Calculated properties

Q: What does GGA-PBEsol give for a (11-20)-oriented Nb2CN surface (space group P-6m2, hexagonal) (8.9 Å thick film)?
A: The density of states within about 0.2 eV of the Fermi energy is 0.653 states/eV per atom.

Q: What does GGA-PBE give for a (11-20)-oriented IrPtAu2 surface (space group P-6m2, hexagonal) (6.9 Å thick film)?
A: The density of states within about 0.2 eV of the Fermi energy is 0.962 states/eV per atom.

Q: What does GGA-PBE give for SrCu2O3 (space group Cmmm, orthorhombic)?
A: The density of states within about 0.2 eV of the Fermi energy is 0.322 states/eV per atom.

Task: estimate the LDA result for a (100)-oriented TiRuO4 surface (space group P-42_1m, tetragonal) (7.0 Å thick film).
Answer: density of states within about 0.2 eV of the Fermi energy 0.769 states/eV per atom

Q: What does LDA give for Ta2SnSe6 (space group C2/m, monoclinic)?
A: The density of states within about 0.2 eV of the Fermi energy is 0.339 states/eV per atom.

Q: What does AM05 give for the (100) surface of AgAuPdSn (space group Pmn21) (4.7 Å film)?
A: The density of states within about 0.2 eV of the Fermi energy is 0.456 states/eV per atom.

Q: What does r²SCAN give for a (001)-oriented CoPd surface (space group C2/m, monoclinic) (17.5 Å thick film)?
A: The density of states within about 0.2 eV of the Fermi energy is 0.810 states/eV per atom, the spin polarization P close to the Fermi level is -70.52 % and the largest atomic spin magnetic moment is 2.161 Bohr magnetons.

Task: estimate the r²SCAN result for SnCuO2 (space group P4mm) (remark: doubtful).
Answer: density of states within about 0.2 eV of the Fermi energy 0.296 states/eV per atom